Relaxed structures from a DFT study of Ru at the Σ9 (221)[1-10] symmetric tilt grain boundary in fcc Rh

They can include metastable forms and reference structures, such as a clean host or a free molecule. Learned potentials proposed many of the starting structures, and made any amorphous part.

A bicrystal and its third vector (Rh151Ru), relaxed in r2SCAN:
152
Lattice="5.3749 8.0623 0.0002 -5.3749 8.0623 0.0002 0 0.0006 24.6019" pbc="T T T"
Rh 0.67 2.045 0.546
Rh -2.018 10.105 0.545
Rh 0.672 10.105 0.545
Rh 3.359 10.108 0.546
Rh -0.673 4.207 1.103
Rh 2.014 4.207 1.102
Rh -0.673 12.265 1.102
Rh 2.015 12.269 1.102
Rh -2.017 6.544 1.682
Rh 0.671 6.544 1.682
Rh 3.358 6.544 1.681
Rh 0.671 14.606 1.681
Rh -3.362 8.726 2.367
Rh -0.673 8.727 2.368
Rh 2.016 8.726 2.366
Rh 4.702 8.727 2.368
Rh 0.67 2.915 3.014
Rh -2.016 10.979 3.012
Rh 0.67 10.979 3.012
Rh 3.359 10.978 3.014
Rh -3.361 5.166 3.607
Rh -0.673 5.167 3.606
Rh 2.015 5.166 3.607
Rh -0.673 13.229 3.598
Rh -4.705 7.389 4.25
Rh -2.018 7.391 4.248
Rh 0.671 7.391 4.249
Rh 3.359 7.389 4.25
Rh -0.673 1.567 4.908
Rh -3.358 9.634 4.899
Rh -0.673 9.632 4.907
Rh 2.012 9.634 4.899
Rh -2.018 3.829 5.519
Rh 0.672 3.829 5.519
Rh -2.015 11.895 5.519
Rh 0.669 11.895 5.519
Rh -3.358 6.047 6.148
Rh 2.011 6.047 6.148
Rh -0.673 6.049 6.152
Rh -0.673 14.116 6.162
Rh -4.714 8.255 6.793
Rh -2.018 8.266 6.785
Rh 0.672 8.266 6.785
Rh 3.368 8.255 6.793
Rh -0.673 2.472 7.395
Rh -3.364 10.522 7.395
Rh -0.673 10.529 7.396
Rh 2.018 10.522 7.394
Rh -2.02 4.709 8.054
Rh 0.674 4.709 8.054
Rh -2.006 12.785 8.057
Rh 0.66 12.785 8.057
Rh -3.375 6.933 8.693
Rh -0.673 6.931 8.696
Rh 2.029 6.933 8.693
Ru -0.673 14.992 8.705
Rh 0.662 1.11 9.282
Rh -2.02 9.182 9.287
Rh 0.674 9.182 9.287
Rh 3.366 9.173 9.282
Rh -0.673 3.37 9.93
Rh 2.018 3.375 9.932
Rh -0.673 11.428 9.933
Rh 2.011 11.437 9.932
Rh -2.017 5.553 10.617
Rh 0.671 5.552 10.617
Rh 3.363 5.56 10.603
Rh 0.665 13.622 10.604
Rh -3.36 7.895 11.203
Rh -0.673 7.892 11.194
Rh 2.014 7.895 11.203
Rh 4.702 7.878 11.177
Rh 0.668 1.99 11.753
Rh -2.018 10.054 11.753
Rh 0.672 10.054 11.753
Rh 3.361 10.053 11.753
Rh -3.362 6.022 12.844
Rh -0.673 6.023 12.845
Rh 2.016 6.022 12.844
Rh -0.673 14.079 12.846
Rh -2.017 3.862 13.401
Rh 0.671 3.862 13.401
Rh -2.017 11.922 13.405
Rh 0.671 11.922 13.405
Rh -0.673 1.528 13.986
Rh -3.362 9.584 13.98
Rh -0.673 9.585 13.982
Rh 2.016 9.584 13.98
Rh -4.705 7.402 14.665
Rh -2.017 7.403 14.667
Rh 0.671 7.403 14.667
Rh 3.359 7.402 14.665
Rh -3.36 5.152 15.313
Rh -0.673 5.153 15.313
Rh 2.015 5.152 15.313
Rh -0.673 13.214 15.316
Rh 0.672 2.903 15.906
Rh -2.017 10.963 15.907
Rh 0.671 10.963 15.907
Rh 3.357 10.965 15.906
Rh -3.361 8.74 16.547
Rh -0.673 8.74 16.546
Rh 2.015 8.74 16.547
Rh 4.702 8.741 16.546
Rh -2.017 6.499 17.205
Rh 0.671 6.499 17.205
Rh 3.358 6.499 17.205
Rh 0.671 14.562 17.205
Rh -0.673 4.237 17.817
Rh 2.015 4.237 17.817
Rh -0.673 12.299 17.818
Rh 2.015 12.299 17.817
Rh 0.671 2.019 18.45
Rh -2.017 10.081 18.45
Rh 0.671 10.081 18.45
Rh 3.358 10.082 18.45
Rh -3.36 7.864 19.083
Rh -0.673 7.865 19.083
Rh 2.015 7.864 19.083
Rh 4.702 7.864 19.083
Rh -2.017 5.602 19.695
Rh 0.671 5.602 19.695
Rh 3.358 5.602 19.695
Rh 0.671 13.664 19.695
Rh -0.673 3.36 20.353
Rh 2.014 3.36 20.354
Rh -0.673 11.422 20.353
Rh 2.015 11.423 20.354
Rh 0.671 1.137 20.995
Rh -2.017 9.2 20.995
Rh 0.671 9.2 20.995
Rh 3.358 9.199 20.995
Rh -3.36 6.948 21.586
Rh -0.673 6.949 21.586
Rh 2.015 6.948 21.587
Rh -0.673 15.011 21.587
Rh -2.017 4.698 22.233
Rh 0.671 4.699 22.234
Rh -2.016 12.761 22.234
Rh 0.67 12.761 22.234
Rh -0.673 2.516 22.919
Rh -3.361 10.578 22.919
Rh -0.673 10.578 22.921
Rh 2.015 10.578 22.919
Rh -4.704 8.241 23.497
Rh -2.017 8.239 23.497
Rh 0.671 8.239 23.497
Rh 3.358 8.241 23.497
Rh -3.36 6.079 24.055
Rh -0.673 6.079 24.055
Rh 2.014 6.079 24.055
Rh -0.673 14.141 24.055

A bicrystal and its third vector (Rh75Ru), relaxed in r2SCAN:
76
Lattice="5.3749 0 0 2.6874 8.0623 0.0007 0 0.0021 24.6018" pbc="T T T"
Rh 3.361 2.047 0.547
Rh 6.047 2.047 0.548
Rh 2.016 4.209 1.099
Rh 4.704 4.212 1.109
Rh 3.36 6.545 1.686
Rh 6.048 6.545 1.686
Rh 2.017 0.668 2.368
Rh 4.704 0.668 2.369
Rh 3.361 2.919 3.014
Rh 6.047 2.919 3.014
Rh 2.017 5.166 3.601
Rh 4.704 5.17 3.613
Rh 3.359 7.392 4.252
Rh 6.049 7.392 4.252
Rh 2.016 1.577 4.897
Rh 4.704 1.566 4.91
Rh 3.36 3.829 5.523
Rh 6.048 3.829 5.523
Rh 2.017 6.049 6.164
Rh 4.704 6.048 6.15
Rh 0.667 0.193 6.795
Rh 3.366 0.193 6.795
Rh 2.016 2.464 7.4
Rh 4.704 2.459 7.397
Rh 3.353 4.72 8.06
Rh 6.055 4.72 8.06
Rh 4.704 6.931 8.694
Ru 7.391 6.928 8.707
Rh 0.667 1.106 9.285
Rh 3.365 1.106 9.285
Rh 2.017 3.372 9.941
Rh 4.704 3.363 9.927
Rh 3.356 5.557 10.603
Rh 6.052 5.557 10.603
Rh 4.704 7.89 11.209
Rh 7.392 7.876 11.179
Rh 0.671 1.987 11.755
Rh 3.362 1.987 11.755
Rh 2.016 6.015 12.846
Rh 4.704 6.018 12.844
Rh 3.36 3.856 13.405
Rh 6.047 3.856 13.405
Rh 2.016 1.52 13.982
Rh 4.704 1.526 13.99
Rh 3.359 7.399 14.665
Rh 6.048 7.399 14.665
Rh 2.017 5.15 15.316
Rh 4.704 5.151 15.314
Rh 3.36 2.901 15.91
Rh 6.048 2.901 15.91
Rh 2.016 0.678 16.546
Rh 4.704 0.678 16.546
Rh 3.36 6.5 17.205
Rh 6.048 6.501 17.205
Rh 2.016 4.239 17.821
Rh 4.704 4.239 17.819
Rh 3.36 2.021 18.452
Rh 6.047 2.021 18.452
Rh 4.704 7.866 19.084
Rh 7.391 7.866 19.084
Rh 3.36 5.604 19.698
Rh 6.047 5.604 19.698
Rh 2.016 3.365 20.357
Rh 4.704 3.365 20.356
Rh 0.673 1.142 20.995
Rh 3.36 1.142 20.995
Rh 4.704 6.954 21.589
Rh 7.391 6.954 21.589
Rh 3.361 4.706 22.237
Rh 6.047 4.706 22.237
Rh 2.016 2.521 22.92
Rh 4.704 2.521 22.921
Rh 0.672 0.186 23.498
Rh 3.36 0.186 23.498
Rh 4.704 6.086 24.057
Rh 7.391 6.087 24.057

A bicrystal and its third vector (Rh37Ru), relaxed in r2SCAN:
38
Lattice="2.6874 0 0 0 8.0623 0.0025 0.0001 0.0077 24.5992" pbc="T T T"
Rh 0.671 2.043 0.547
Rh 2.015 4.209 1.101
Rh 0.671 6.545 1.685
Rh 2.015 0.667 2.368
Rh 0.671 2.921 3.012
Rh 2.015 5.17 3.603
Rh 0.671 7.392 4.256
Rh 2.015 1.575 4.899
Rh 0.671 3.831 5.523
Rh 2.015 6.052 6.164
Rh 0.671 0.186 6.802
Rh 2.015 2.459 7.396
Rh 0.671 4.734 8.061
Ru 2.015 6.932 8.703
Rh 0.671 1.102 9.279
Rh 2.015 3.372 9.93
Rh 0.671 5.562 10.592
Rh 2.015 7.883 11.179
Rh 0.671 1.99 11.752
Rh 2.015 6.029 12.842
Rh 0.671 3.868 13.399
Rh 2.015 1.539 13.985
Rh 0.671 7.413 14.66
Rh 2.015 5.163 15.311
Rh 0.671 2.916 15.908
Rh 2.015 0.691 16.542
Rh 0.671 6.515 17.201
Rh 2.015 4.253 17.817
Rh 0.671 2.034 18.448
Rh 2.015 7.88 19.081
Rh 0.671 5.618 19.694
Rh 2.015 3.379 20.353
Rh 0.671 1.157 20.991
Rh 2.015 6.968 21.585
Rh 0.671 4.72 22.233
Rh 2.015 2.536 22.919
Rh 0.671 0.2 23.492
Rh 2.015 6.1 24.053
